First-principles data

crystal	space group	case	functional	electron work function [eV]
Hf8C4N	R-3m, No. 166	(10-11) face, terminated by 2 C over 4 Hf	r²SCAN	5.34
LiSiB6	Cmce, No. 64	(010) face, terminated by Li over Si	r²SCAN	4.63